{"compound": "cubic Na₃CaYSe₄", "space_group": "P4̄3m", "method": "PBEsol", "calculated bandgap energy [eV]": 2.46}
{"compound": "Ag2TiWO6", "space_group": "R3", "method": "HSE06", "calculated bandgap energy [eV]": 2.99}
{"compound": "monoclinic InGaAs₂", "space_group": "Cm", "system": "ordering with Cm symmetry, 56% of pairs unlike", "experiment": "Ga0.5In0.5As (alloy, F-43m): band gap = 0.81 eV", "method": "PBEsol+D3(BJ)", "calculated bandgap energy [eV]": 0.00}
{"compound": "orthorhombic Co₃NiSi₈", "space_group": "Pmmm", "system": "+4.5% axial strain in the [100] direction", "method": "PBEsol", "calculated bandgap energy [eV]": 0.00}
{"compound": "Ag2TaNbO6", "space_group": "R3", "method": "mBJ", "calculated bandgap energy [eV]": 1.82}
{"compound": "cubic Ti₄C₃N", "space_group": "Pm3̄m", "system": "-1.5% axial strain in the [001] direction", "method": "PBEsol", "calculated bandgap energy [eV]": 0.00}
{"compound": "Cu2O", "space_group": "Pn-3m", "experiment": "band gap = 2.02 eV", "method": "PBE+D3(BJ)", "calculated bandgap energy [eV]": 0.54}
{"compound": "trigonal GeSi₃", "space_group": "P3m1", "method": "PBE0@PBE", "calculated bandgap energy [eV]": 1.59}
{"compound": "trigonal CdZn₃Te₄", "space_group": "P3m1", "method": "PBEsol", "calculated bandgap energy [eV]": 0.68}
{"compound": "wurtzite SiC", "system": "(112̄0) in-plane biaxial strain of +2%, no out-of-plane cell relaxation", "experiment": "unstrained SiC (2H, P63mc): band gap = 3.2 eV", "method": "GW (G0W0 from PBE)", "calculated bandgap energy [eV]": 2.96}
{"compound": "orthorhombic Na₂O", "space_group": "Pnma", "method": "HSEsol", "calculated bandgap energy [eV]": 3.14}
{"compound": "tetragonal In₂AlSb₃", "space_group": "I4̄m2", "method": "PBE+D3", "remark": "doubtful: the gap is so narrow that the bands may be crossed or inverted", "calculated bandgap energy [eV]": 0.13}
{"compound": "t-ZrO₂", "experiment": "band gap = 5.8 eV (tetragonal)", "method": "HSE06@PBE", "calculated bandgap energy [eV]": 6.09}
{"compound": "Mn3Ga", "space_group": "Fm-3m", "system": "on the lattice of Mn3Si", "experiment": "unstrained Mn3Ga (tetragonal DO22, I4/mmm): band gap = 0 eV (a metal, no gap)", "method": "PBEsol", "calculated bandgap energy [eV]": 0.00}
{"compound": "KNbO3", "space_group": "Pm-3m", "system": "+1.2% uniaxial strain along [111]", "method": "LDA", "calculated bandgap energy [eV]": 1.39}
{"compound": "In2Al3NP4", "space_group": "Cm", "system": "-1% biaxial strain in the (010) plane", "method": "HSE06@PBE", "calculated bandgap energy [eV]": 1.54}
{"compound": "monoclinic ZrSSe", "space_group": "P2₁/m", "system": "at the lattice parameters of SnSSe", "experiment": "ZrSSe (P-3m1): band gap = 1.46 eV (single crystal, n-type, approximate)", "method": "LDA", "calculated bandgap energy [eV]": 0.53}
{"compound": "HfPtS₂Se₂", "system": "nanosheet", "method": "PBEsol", "calculated bandgap energy [eV]": 0.49}
{"compound": "Sn₂GeSe₆", "system": "nanosheet", "method": "LDA", "calculated bandgap energy [eV]": 0.43}
{"compound": "tetragonal BiNbO₄", "space_group": "I4̄m2", "system": "under an applied pressure of 15 GPa", "experiment": "BiNbO4 (phase not stated) at ambient pressure: band gap = 2.6 eV", "method": "RPBE", "calculated bandgap energy [eV]": 0.67}
{"compound": "rhombohedral InGaO₃", "space_group": "R3̄", "system": "biaxially strained by +0.5% in the (0001) plane", "experiment": "unstrained InGaO3 (β-Ga2O3 type, C2/m): band gap = 3.3 eV (approximate)", "method": "HSE06@PBE", "calculated bandgap energy [eV]": 3.22}
{"compound": "SiP2O7", "space_group": "P63/m", "system": "-1% biaxial strain in the (0001) plane", "method": "HSE06@PBE", "calculated bandgap energy [eV]": 8.20}
{"compound": "low quartz (SiO₂)", "system": "biaxially strained by -3% in the (0001) plane", "experiment": "unstrained SiO2 (quartz, P3121): band gap = 9.0 eV (approximate)", "method": "HSEsol", "calculated bandgap energy [eV]": 7.74}
{"compound": "monoclinic Mg₂Cd₃STe₄", "space_group": "Cm", "method": "SCAN", "calculated bandgap energy [eV]": 1.47}